Task: estimate the r2SCAN result for Ba$_2$GeP$_2$ [P2$_1$/c].
Answer: volume 30.0 Å³/atom

Q: What does r2SCAN give for MgCoGe$_2$O$_6$ [C2/c]?
A: The net moment is 0.00 μB/atom.

Task: estimate the r2SCAN result for interstitial B in Mg17GaAl11 [Cm].
Answer: binding energy of one added B atom -0.95 eV, volume that one added B atom takes up 3.9 Å³ and change of the cell's net moment with one B atom added 0.00 μB

Task: estimate the RPA on RPBE's orbitals, for r2SCAN's lowest face result for ScMgNi [Cmcm].
Answer: surface energy by the RPA 0.86 J/m²

Q: What does r2SCAN+rVV10 give for MgZr(BO$_3$)$_2$ [R$\bar{3}$]?
A: The density is 3.95 g/cm³, the energy above competing phases is 18 meV/atom and the cohesive energy is 6.83 eV/atom.

Q: What does r2SCAN give for a (11$\bar{2}$0)-oriented surface of Mn$_2$Co$_3$Al [P$\bar{3}$m1]?
A: The work function is 4.56 eV.

Task: estimate the r2SCAN+rVV10 result for BeIn$_2$Se$_4$ [I$\bar{4}$2m].
Answer: density 5.13 g/cm³, energy above competing phases -2 meV/atom and cohesive energy 3.60 eV/atom

Task: estimate the PBEsol result for a dilute Ge solute in HfTa5Mo6 [Immm].
Answer: heat of solution of Ge -0.64 eV, heat of solution of Ge at saturation 1.51 eV and change of volume by one atom of Ge 0.3 Å³

Q: What does r2SCAN give for Mg$_3$MoO$_6$ [R3]?
A: The energy of formation is -2.64 eV/atom.

Task: estimate the the study of a defect (r2SCAN, against HSE06's band edges, with one trapped carrier's self-interaction removed) result for a Na$_{i}$ center in orthorhombic bismuth orthotantalate.
Answer: defect's formation energy in mid-gap, under the growth that favours it 1.67 eV and interstitial's formation energy in mid-gap, from its element -0.45 eV

Q: What does r2SCAN give for ordered Cu$_2$Sn$_{0.5}$Ge$_{0.5}$ [Cmcm]?
A: The energy of formation is 0.03 eV/atom.

Task: estimate the HSE06 result for Ba$_2$Sc$_2$O$_5$ [Ima2].
Answer: net moment 0.00 μB/atom